Calculated properties

InGaZnO<sub>4</sub> quenched into the amorphous state at 3 K ps⁻¹, O atom (bonded to 2 Ga and 1 Zn; 3.72 Å from the defect) at an O vacancy holding one H (charge -1; as H on metal; the missing O was bonded to 1 In, 1 Ga and 1 Zn; nearest metals In at 1.7 Å, Ga at 1.8 Å, Zn at 2.1 Å, Zn at 2.8 Å and Ga at 3.1 Å) by r2SCAN meta-GGA (remark: not checked against measurements; a learned potential made the glass; metals trap two of the electrons, and in HSE06 such forms are almost never as stable as charge +1; without the cell's charged background, about 0.2 eV higher per unit of positive charge; with the core hole its sign may differ) → O 1s binding energy shift in the initial-state approximation, relative to the O mean in the pristine film -0.03 eV, defect-induced initial-state shift in the O 1s binding energy of the same atom 0.11 eV